* wurtzite ZnO (space group P63mc), Si on Zn's site next to a vacancy of Zn, charge +1, spin 1/2, about C1 symmetry, nucleus: Zn with 4 O at 1.97 to 1.98 Å, 3.56 Å from the atom with the most spin: HSE06 (remark: the isotropic part lacks core polarization) isotropic hyperfine coupling constant of ⁶⁷Zn -1.72 MHz, ⁶⁷Zn dipolar hyperfine coupling T (A∥ = a_iso + 2T) -0.10 MHz
* ZnGaInO4 (space group P2/m, monoclinic), substitutional tungsten on the indium site adjacent to the gallium vacancy (W_In–V_Ga), Ga and Zn ordered in rows, charge +2, spin 1, on the In site with 6 O at a mean 2.19 Å, about C1 symmetry, nucleus: Zn with 4 O at 1.92 to 2.00 Å, 4.09 Å from the atom with the most spin: DD-PBE0 on HSE06 geometries (remark: the isotropic part lacks core polarization) isotropic hyperfine coupling constant of ⁶⁷Zn -13.6 MHz, ⁶⁷Zn dipolar hyperfine coupling T (A∥ = a_iso + 2T) 1.66 MHz